First-principles data

Calculations on Al incorporated on the Ti sublattice in rhombohedral ordered PbZr₀.₅Ti₀.₅O₃ [R3m] with HSE06 hybrid DFT yield a shortest Al–O separation, defect charge +1 of 1.81 Å, an off-center displacement of Al (charge state +1) of 0.33 Å, a shortest Al–O separation, defect charge -1 of 1.92 Å and an off-center displacement of Al (charge state -1) of 0.07 Å.
With HSE06 hybrid DFT, we obtain for Al incorporated on the Dy sublattice in cubic dysprosium oxide [Ia-3] (Wyckoff 8a site, 6-fold coordinated by O, mean neighbour distance 2.28 Å) a shortest Al–O separation, defect charge +4 of 1.73 Å, an off-center displacement of Al (charge state +4) of 0.77 Å, a shortest Al–O separation, defect charge +3 of 1.75 Å, an off-center displacement of Al (charge state +3) of 0.62 Å, a shortest Al–O separation, defect charge +2 of 1.83 Å and an off-center displacement of Al (charge state +2) of 0.35 Å.
Calculations on Al incorporated on the Zr sublattice in tetragonal zirconia with r2SCAN meta-GGA (remark: this charge state isn't settled) yield a shortest Al–O separation, defect charge +3 of 1.81 Å, an off-center displacement of Al (charge state +3) of 0.76 Å, a shortest Al–O separation, defect charge +2 of 1.80 Å, an off-center displacement of Al (charge state +2) of 0.68 Å, a shortest Al–O separation, defect charge +1 of 1.82 Å and an off-center displacement of Al (charge state +1) of 0.54 Å.
Calculations on Al at an interstitial site in beta-gallium oxide [C2/m] with r2SCAN meta-GGA yield a shortest Al–O separation, defect charge +3 of 1.81 Å.
Calculations on Al incorporated on the Hf sublattice in orthorhombic ordered Hf₀.₅Zr₀.₅O₂ [Cmmm] with DD-RSH-CAM (remark: this charge state isn't settled) yield a shortest Al–O separation, defect charge +3 of 1.72 Å, an off-center displacement of Al (charge state +3) of 0.57 Å, a shortest Al–O separation, defect charge +2 of 1.80 Å, an off-center displacement of Al (charge state +2) of 0.33 Å, a shortest Al–O separation, defect charge 0 of 1.90 Å and an off-center displacement of Al (charge state 0) of 0.12 Å.
Calculations on Al incorporated on the Pb sublattice in tetragonal lead titanate [P4mm] with DD-RSH-CAM yield a shortest Al–O separation, defect charge +1 of 1.78 Å, an off-center displacement of Al (charge state +1) of 1.32 Å, a shortest Al–O separation, defect charge 0 of 1.78 Å and an off-center displacement of Al (charge state 0) of 1.34 Å.
With HSE06 hybrid DFT, we obtain for interstitial Al in WO3 [P21/c] (remark: this charge state isn't settled) a shortest Al–O separation, defect charge +3 of 1.93 Å and a shortest Al–O separation, defect charge +2 of 1.92 Å.
Calculations on Al at an interstitial site in zinc oxide with DD-RSH-CAM (remark: this charge state isn't settled) yield a shortest Al–O separation, defect charge +3 of 1.74 Å.
Calculations on Al at an interstitial site in rutile titanium dioxide [P4₂/mnm] with r2SCAN meta-GGA yield a shortest Al–O separation, defect charge +3 of 1.77 Å and a shortest Al–O separation, defect charge +2 of 1.78 Å.
With r2SCAN meta-GGA, we obtain for Al incorporated on the Li sublattice in LiNbO3-type lithium tantalate (remark: this charge state isn't settled) a shortest Al–O separation, defect charge +1 of 1.89 Å and an off-center displacement of Al (charge state +1) of 0.22 Å.